Within r2SCAN + spin-orbit coupling + Boltzmann transport with a constant relaxation time, Chevrel phase Mo6InSe8 (crystal structure from r2SCAN) (remark: the same calculation in r2SCAN missed its lab check on Hall coefficients for a constant mean free path; a component's sign depends on the scattering that is assumed) is found to have a weak-field ordinary Hall coefficient at 295 K with the magnetic field along the a axis of -7.22 ×10⁻¹⁰ m³/C, an ordinary Hall resistivity per unit field ρH/B at 295 K for weak B along c (negative for electron-like conduction) of -7.47 ×10⁻¹⁰ m³/C and a low-field ordinary Hall constant at 295 K, averaged over field directions (positive if hole-like) of -7.30 ×10⁻¹⁰ m³/C.

Within HSE06 + Boltzmann transport with a constant relaxation time, Chevrel phase Mo6LiSe8 (#148) (crystal structure from r2SCAN) (remark: the same calculation in r2SCAN missed its lab check on Hall coefficients for a constant mean free path; the mean Hall coefficient's sign depends on the scattering that is assumed) is found to have a weak-field ordinary Hall coefficient at 295 K with the magnetic field along the a axis of 11.8 ×10⁻¹⁰ m³/C, an ordinary Hall resistivity per unit field ρH/B at 295 K for weak B along c (negative for electron-like conduction) of 13.0 ×10⁻¹⁰ m³/C and a low-field ordinary Hall constant at 295 K, averaged over field directions (positive if hole-like) of 12.2 ×10⁻¹⁰ m³/C.

Within PBEsol + Boltzmann transport with a constant relaxation time, Sn3Zr5B (#193) (crystal structure from r2SCAN) (remark: the same calculation in r2SCAN missed its lab check on Hall coefficients for a constant mean free path; the mean Hall coefficient's sign depends on the scattering that is assumed; so anisotropic that a polycrystal's value can lie far from the mean) is found to have a weak-field ordinary Hall coefficient at 295 K with the magnetic field along the a axis of 2.00 ×10⁻¹⁰ m³/C, an ordinary Hall resistivity per unit field ρH/B at 295 K for weak B along c (negative for electron-like conduction) of -0.297 ×10⁻¹⁰ m³/C and a low-field ordinary Hall constant at 295 K, averaged over field directions (positive if hole-like) of 1.23 ×10⁻¹⁰ m³/C.

AlNiY (#189) (crystal structure from r2SCAN) was studied in HSE06 + Boltzmann transport with a constant mean free path (remark: the same calculation in r2SCAN missed its lab check; a component's sign depends on the scattering that is assumed; so anisotropic that a polycrystal's value can lie far from the mean), where its weak-field ordinary Hall coefficient at 295 K with the magnetic field along the a axis equals 0.615 ×10⁻¹⁰ m³/C, its ordinary Hall resistivity per unit field ρH/B at 295 K for weak B along c (negative for electron-like conduction) equals 1.15 ×10⁻¹⁰ m³/C and its low-field ordinary Hall constant at 295 K, averaged over field directions (positive if hole-like) equals 0.792 ×10⁻¹⁰ m³/C.

Within LAK + Boltzmann transport with a constant relaxation time, Hf5Sn3 (P63/mcm) (r2SCAN structure) (remark: the same calculation in r2SCAN missed its lab check on Hall coefficients for a constant mean free path) is found to have a weak-field ordinary Hall coefficient at 295 K with the magnetic field along the a axis of -0.759 ×10⁻¹⁰ m³/C, an ordinary Hall resistivity per unit field ρH/B at 295 K for weak B along c (negative for electron-like conduction) of 11.8 ×10⁻¹⁰ m³/C and a low-field ordinary Hall constant at 295 K, averaged over field directions (positive if hole-like) of 3.42 ×10⁻¹⁰ m³/C.

RuSc3C4 (#71) (structure optimized with r2SCAN, axes chosen so that c > b > a) was studied in HSE06 + Boltzmann transport with a constant mean free path (remark: the same calculation in r2SCAN missed its lab check; the lattice has imaginary phonons at 295 K in one or more functionals; the mean Hall coefficient's sign depends on the scattering that is assumed; so anisotropic that a polycrystal's value can lie far from the mean), where its weak-field ordinary Hall coefficient at 295 K with the magnetic field along the a axis equals -4.94 ×10⁻¹⁰ m³/C, its 295 K ordinary Hall coeff. (low field, B along b, − for electrons, + for holes) equals 2.17 ×10⁻¹⁰ m³/C, its ordinary Hall resistivity per unit field ρH/B at 295 K for weak B along c (negative for electron-like conduction) equals 0.154 ×10⁻¹⁰ m³/C and its low-field ordinary Hall constant at 295 K, averaged over field directions (positive if hole-like) equals -0.869 ×10⁻¹⁰ m³/C.

RuZrP (#62) (at the r2SCAN equilibrium geometry, lattice constants ordered b < a < c) was studied in HSE06 + Boltzmann transport with a constant mean free path (remark: the same calculation in r2SCAN missed its lab check), where its weak-field ordinary Hall coefficient at 295 K with the magnetic field along the a axis equals -1.33 ×10⁻¹⁰ m³/C, its 295 K ordinary Hall coeff. (low field, B along b, − for electrons, + for holes) equals 0.869 ×10⁻¹⁰ m³/C, its ordinary Hall resistivity per unit field ρH/B at 295 K for weak B along c (negative for electron-like conduction) equals -0.364 ×10⁻¹⁰ m³/C and its low-field ordinary Hall constant at 295 K, averaged over field directions (positive if hole-like) equals -0.275 ×10⁻¹⁰ m³/C.

weberite-type Ag2Te2O7 (after r2SCAN structural relaxation, unit cell with a < c < b) was studied in PBEsol + Boltzmann transport with a constant relaxation time (remark: the same calculation in r2SCAN missed its lab check on Hall coefficients for a constant mean free path; it has a gap, or nearly one, in some functional, so may be no metal; so anisotropic that a polycrystal's value can lie far from the mean), where its weak-field ordinary Hall coefficient at 295 K with the magnetic field along the a axis equals -190 ×10⁻¹⁰ m³/C, its 295 K ordinary Hall coeff. (low field, B along b, − for electrons, + for holes) equals -148 ×10⁻¹⁰ m³/C, its ordinary Hall resistivity per unit field ρH/B at 295 K for weak B along c (negative for electron-like conduction) equals -158 ×10⁻¹⁰ m³/C and its low-field ordinary Hall constant at 295 K, averaged over field directions (positive if hole-like) equals -165 ×10⁻¹⁰ m³/C.

Within HSE06 + Boltzmann transport with a constant mean free path, Sn4NiLu (#65) (after r2SCAN structural relaxation, unit cell with a < c < b) (remark: the same calculation in r2SCAN missed its lab check; a component's sign depends on the scattering that is assumed; so anisotropic that a polycrystal's value can lie far from the mean) is found to have a weak-field ordinary Hall coefficient at 295 K with the magnetic field along the a axis of 0.117 ×10⁻¹⁰ m³/C, a 295 K ordinary Hall coeff. (low field, B along b, − for electrons, + for holes) of -0.852 ×10⁻¹⁰ m³/C, an ordinary Hall resistivity per unit field ρH/B at 295 K for weak B along c (negative for electron-like conduction) of 5.26 ×10⁻¹⁰ m³/C and a low-field ordinary Hall constant at 295 K, averaged over field directions (positive if hole-like) of 1.51 ×10⁻¹⁰ m³/C.

Within PBEsol + Boltzmann transport with a constant mean free path, Cd3Au (#185) (crystal structure from r2SCAN) (remark: the same calculation in r2SCAN missed its lab check) is found to have a weak-field ordinary Hall coefficient at 295 K with the magnetic field along the a axis of 2.64 ×10⁻¹⁰ m³/C, an ordinary Hall resistivity per unit field ρH/B at 295 K for weak B along c (negative for electron-like conduction) of -2.07 ×10⁻¹⁰ m³/C and a low-field ordinary Hall constant at 295 K, averaged over field directions (positive if hole-like) of 1.07 ×10⁻¹⁰ m³/C.

B11 AgZr (#129) (crystal structure from r2SCAN) was studied in r2SCAN + Boltzmann transport with a constant mean free path (remark: this method missed its lab check; a component's sign depends on the scattering that is assumed), where its weak-field ordinary Hall coefficient at 295 K with the magnetic field along the a axis equals 1.69 ×10⁻¹⁰ m³/C, its ordinary Hall resistivity per unit field ρH/B at 295 K for weak B along c (negative for electron-like conduction) equals -0.579 ×10⁻¹⁰ m³/C and its low-field ordinary Hall constant at 295 K, averaged over field directions (positive if hole-like) equals 0.936 ×10⁻¹⁰ m³/C.

Ru2CsAs2 (#139) (crystal structure from r2SCAN) was studied in HSE06 + Boltzmann transport with a constant relaxation time (remark: the same calculation in r2SCAN missed its lab check on Hall coefficients for a constant mean free path; so anisotropic that a polycrystal's value can lie far from the mean), where its weak-field ordinary Hall coefficient at 295 K with the magnetic field along the a axis equals 3.64 ×10⁻¹⁰ m³/C, its ordinary Hall resistivity per unit field ρH/B at 295 K for weak B along c (negative for electron-like conduction) equals 6.79 ×10⁻¹⁰ m³/C and its low-field ordinary Hall constant at 295 K, averaged over field directions (positive if hole-like) equals 4.69 ×10⁻¹⁰ m³/C.

Within r2SCAN + Boltzmann transport with a constant mean free path, ZrRuSi (P-62m) (r2SCAN structure) (remark: this method missed its lab check; so anisotropic that a polycrystal's value can lie far from the mean) is found to have a weak-field ordinary Hall coefficient at 295 K with the magnetic field along the a axis of -3.42 ×10⁻¹⁰ m³/C, an ordinary Hall resistivity per unit field ρH/B at 295 K for weak B along c (negative for electron-like conduction) of -2.83 ×10⁻¹⁰ m³/C and a low-field ordinary Hall constant at 295 K, averaged over field directions (positive if hole-like) of -3.22 ×10⁻¹⁰ m³/C.

Within PBEsol + Boltzmann transport with a constant relaxation time, InRh2La2 (#127) (crystal structure from r2SCAN) (remark: the same calculation in r2SCAN missed its lab check on Hall coefficients for a constant mean free path) is found to have a weak-field ordinary Hall coefficient at 295 K with the magnetic field along the a axis of -7.26 ×10⁻¹⁰ m³/C, an ordinary Hall resistivity per unit field ρH/B at 295 K for weak B along c (negative for electron-like conduction) of -17.2 ×10⁻¹⁰ m³/C and a low-field ordinary Hall constant at 295 K, averaged over field directions (positive if hole-like) of -10.6 ×10⁻¹⁰ m³/C.

C14 Laves phase Pb2K (crystal structure from r2SCAN) was studied in PBEsol + Boltzmann transport with a constant mean free path (remark: the same calculation in r2SCAN missed its lab check), where its weak-field ordinary Hall coefficient at 295 K with the magnetic field along the a axis equals -2.79 ×10⁻¹⁰ m³/C, its ordinary Hall resistivity per unit field ρH/B at 295 K for weak B along c (negative for electron-like conduction) equals 1.83 ×10⁻¹⁰ m³/C and its low-field ordinary Hall constant at 295 K, averaged over field directions (positive if hole-like) equals -1.25 ×10⁻¹⁰ m³/C.

Within HSE06 + Boltzmann transport with a constant relaxation time, Li2PdGa (F-43m) (r2SCAN structure) (remark: the same calculation in r2SCAN missed its lab check on Hall coefficients for a constant mean free path; the mean Hall coefficient's sign depends on the scattering that is assumed) is found to have an ordinary RH (295 K, B → 0) of 0.508 ×10⁻¹⁰ m³/C.

orthorhombic Ni2Ge (at the r2SCAN equilibrium geometry, lattice constants ordered b < a < c) was studied in LAK + Boltzmann transport with a constant relaxation time (remark: the same calculation in r2SCAN missed its lab check on Hall coefficients for a constant mean free path; the mean Hall coefficient's sign depends on the scattering that is assumed), where its weak-field ordinary Hall coefficient at 295 K with the magnetic field along the a axis equals 0.833 ×10⁻¹⁰ m³/C, its 295 K ordinary Hall coeff. (low field, B along b, − for electrons, + for holes) equals -2.67 ×10⁻¹⁰ m³/C, its ordinary Hall resistivity per unit field ρH/B at 295 K for weak B along c (negative for electron-like conduction) equals 2.84 ×10⁻¹⁰ m³/C and its low-field ordinary Hall constant at 295 K, averaged over field directions (positive if hole-like) equals 0.333 ×10⁻¹⁰ m³/C.

Within PBEsol + Boltzmann transport with a constant mean free path, half-Heusler CuMgSb (crystal structure from r2SCAN) (remark: the same calculation in r2SCAN missed its lab check) is found to have an ordinary RH (295 K, B → 0) of 1.96 ×10⁻¹⁰ m³/C.

Sn2Rh (#64) (r2SCAN-relaxed structure, b < c < a) was studied in r2SCAN + Boltzmann transport with a constant mean free path (remark: this method missed its lab check; so anisotropic that a polycrystal's value can lie far from the mean), where its weak-field ordinary Hall coefficient at 295 K with the magnetic field along the a axis equals -0.829 ×10⁻¹⁰ m³/C, its 295 K ordinary Hall coeff. (low field, B along b, − for electrons, + for holes) equals 11.9 ×10⁻¹⁰ m³/C, its ordinary Hall resistivity per unit field ρH/B at 295 K for weak B along c (negative for electron-like conduction) equals 8.65 ×10⁻¹⁰ m³/C and its low-field ordinary Hall constant at 295 K, averaged over field directions (positive if hole-like) equals 6.58 ×10⁻¹⁰ m³/C.

AgInSe2 (R-3m) was studied in PBEsol + Boltzmann transport with electron-phonon scattering (remark: the same calculation in r2SCAN missed its lab check on Hall coefficients for a constant mean free path; it has a gap, or nearly one, in some functional, so may be no metal; the lattice has imaginary phonons at 295 K in one or more functionals; may not be converged; the phonons aren't converged), where its weak-field ordinary Hall coefficient at 295 K with the magnetic field along the a axis equals -2.12 ×10⁻¹⁰ m³/C, its ordinary Hall resistivity per unit field ρH/B at 295 K for weak B along c (negative for electron-like conduction) equals -4.77 ×10⁻¹⁰ m³/C, its low-field ordinary Hall constant at 295 K, averaged over field directions (positive if hole-like) equals -3.00 ×10⁻¹⁰ m³/C and its lattice-scattering-limited Hall mobility at 295 K based on averages over directions equals 2.7 cm² V⁻¹ s⁻¹.

Within LAK + Boltzmann transport with a constant relaxation time, B32 ZnLi (crystal structure from r2SCAN) (remark: the same calculation in r2SCAN missed its lab check on Hall coefficients for a constant mean free path) is found to have an ordinary RH (295 K, B → 0) of 0.816 ×10⁻¹⁰ m³/C.

ZrNiAl-type SnPtLa (crystal structure from r2SCAN) was studied in r2SCAN + Boltzmann transport with a constant mean free path (remark: this method missed its lab check; the mean Hall coefficient's sign depends on the scattering that is assumed; so anisotropic that a polycrystal's value can lie far from the mean), where its weak-field ordinary Hall coefficient at 295 K with the magnetic field along the a axis equals -1.28 ×10⁻¹⁰ m³/C, its ordinary Hall resistivity per unit field ρH/B at 295 K for weak B along c (negative for electron-like conduction) equals -25.9 ×10⁻¹⁰ m³/C and its low-field ordinary Hall constant at 295 K, averaged over field directions (positive if hole-like) equals -9.50 ×10⁻¹⁰ m³/C.

Within r2SCAN + Boltzmann transport with a constant relaxation time, Rh5Ti3 (#55) (r²SCAN meta-GGA geometry, axes labelled b, a, c from longest to shortest) (remark: this method missed its lab check on Hall coefficients for a constant mean free path) is found to have a weak-field ordinary Hall coefficient at 295 K with the magnetic field along the a axis of 4.83 ×10⁻¹⁰ m³/C, a 295 K ordinary Hall coeff. (low field, B along b, − for electrons, + for holes) of 2.59 ×10⁻¹⁰ m³/C, an ordinary Hall resistivity per unit field ρH/B at 295 K for weak B along c (negative for electron-like conduction) of 6.41 ×10⁻¹⁰ m³/C and a low-field ordinary Hall constant at 295 K, averaged over field directions (positive if hole-like) of 4.61 ×10⁻¹⁰ m³/C.

CuSe2 (#205) (crystal structure from r2SCAN) was studied in r2SCAN + spin-orbit coupling + Boltzmann transport with a constant relaxation time (remark: the same calculation in r2SCAN missed its lab check on Hall coefficients for a constant mean free path), where its ordinary RH (295 K, B → 0) equals 3.43 ×10⁻¹⁰ m³/C.

Within r2SCAN + spin-orbit coupling + Boltzmann transport with a constant mean free path, La2PI2 (P-3m1) (r2SCAN structure) (remark: the same calculation in r2SCAN missed its lab check; without dispersion, so weakly bound layers or chains may lie too far apart; so anisotropic that a polycrystal's value can lie far from the mean; numerically unsure, as it hardly conducts in one direction) is found to have a weak-field ordinary Hall coefficient at 295 K with the magnetic field along the a axis of -5.43 ×10⁻¹⁰ m³/C, an ordinary Hall resistivity per unit field ρH/B at 295 K for weak B along c (negative for electron-like conduction) of -10.2 ×10⁻¹⁰ m³/C and a low-field ordinary Hall constant at 295 K, averaged over field directions (positive if hole-like) of -7.01 ×10⁻¹⁰ m³/C.

Within HSE06 + Boltzmann transport with a constant mean free path, CuLi2P (#194) (crystal structure from r2SCAN) (remark: the same calculation in r2SCAN missed its lab check; so anisotropic that a polycrystal's value can lie far from the mean) is found to have a weak-field ordinary Hall coefficient at 295 K with the magnetic field along the a axis of -40.6 ×10⁻¹⁰ m³/C, an ordinary Hall resistivity per unit field ρH/B at 295 K for weak B along c (negative for electron-like conduction) of 70.9 ×10⁻¹⁰ m³/C and a low-field ordinary Hall constant at 295 K, averaged over field directions (positive if hole-like) of -3.44 ×10⁻¹⁰ m³/C.

AuLuSi (#187) (crystal structure from r2SCAN) was studied in PBEsol + Boltzmann transport with a constant mean free path (remark: the same calculation in r2SCAN missed its lab check; the mean Hall coefficient's sign depends on the scattering that is assumed), where its weak-field ordinary Hall coefficient at 295 K with the magnetic field along the a axis equals -26.0 ×10⁻¹⁰ m³/C, its ordinary Hall resistivity per unit field ρH/B at 295 K for weak B along c (negative for electron-like conduction) equals 6.50 ×10⁻¹⁰ m³/C and its low-field ordinary Hall constant at 295 K, averaged over field directions (positive if hole-like) equals -15.1 ×10⁻¹⁰ m³/C.

CrB-type CaSi (r²SCAN meta-GGA geometry, axes labelled b, a, c from longest to shortest) was studied in r2SCAN + Boltzmann transport with a constant relaxation time (remark: this method missed its lab check on Hall coefficients for a constant mean free path; the mean Hall coefficient's sign depends on the scattering that is assumed; so anisotropic that a polycrystal's value can lie far from the mean), where its weak-field ordinary Hall coefficient at 295 K with the magnetic field along the a axis equals -6.98 ×10⁻¹⁰ m³/C, its 295 K ordinary Hall coeff. (low field, B along b, − for electrons, + for holes) equals 16.5 ×10⁻¹⁰ m³/C, its ordinary Hall resistivity per unit field ρH/B at 295 K for weak B along c (negative for electron-like conduction) equals 6.20 ×10⁻¹⁰ m³/C and its low-field ordinary Hall constant at 295 K, averaged over field directions (positive if hole-like) equals 5.23 ×10⁻¹⁰ m³/C.

Within PBEsol + Boltzmann transport with a constant mean free path, CdRuY4 (#216) (crystal structure from r2SCAN) (remark: the same calculation in r2SCAN missed its lab check) is found to have an ordinary RH (295 K, B → 0) of 2.42 ×10⁻¹⁰ m³/C.

hexagonal TaB2 (crystal structure from r2SCAN) was studied in r2SCAN + spin-orbit coupling + Boltzmann transport with a constant relaxation time (remark: the same calculation in r2SCAN missed its lab check on Hall coefficients for a constant mean free path), where its weak-field ordinary Hall coefficient at 295 K with the magnetic field along the a axis equals -1.18 ×10⁻¹⁰ m³/C, its ordinary Hall resistivity per unit field ρH/B at 295 K for weak B along c (negative for electron-like conduction) equals -1.01 ×10⁻¹⁰ m³/C and its low-field ordinary Hall constant at 295 K, averaged over field directions (positive if hole-like) equals -1.13 ×10⁻¹⁰ m³/C.

Within HSE06 + Boltzmann transport with a constant relaxation time, ZrGeTe (#129) (crystal structure from r2SCAN) (remark: the same calculation in r2SCAN missed its lab check on Hall coefficients for a constant mean free path; so anisotropic that a polycrystal's value can lie far from the mean) is found to have a weak-field ordinary Hall coefficient at 295 K with the magnetic field along the a axis of -7.98 ×10⁻¹⁰ m³/C, an ordinary Hall resistivity per unit field ρH/B at 295 K for weak B along c (negative for electron-like conduction) of 2.08 ×10⁻¹⁰ m³/C and a low-field ordinary Hall constant at 295 K, averaged over field directions (positive if hole-like) of -4.63 ×10⁻¹⁰ m³/C.

Within HSE06 + Boltzmann transport with a constant relaxation time, Ni2CuSn (Fm-3m) (r2SCAN structure) (remark: the same calculation in r2SCAN missed its lab check on Hall coefficients for a constant mean free path; the lattice has imaginary phonons at 295 K in one or more functionals) is found to have an ordinary RH (295 K, B → 0) of 0.186 ×10⁻¹⁰ m³/C.